Calculated properties

Within PBEsol, a single Mo adatom at an A step (with a square microfacet) of Pt(111) (remark: the adatom is metastable, as it's lower once it enters or rearranges the surface; functionals disagree on its spin) is found to have a closest Pt contact distance at the base of the step of 2.45 angstrom, an AIM atomic charge at the step's foot of 1.07 e and a Hirshfeld spin moment, absolute value, at the step's foot of 0.00 μB.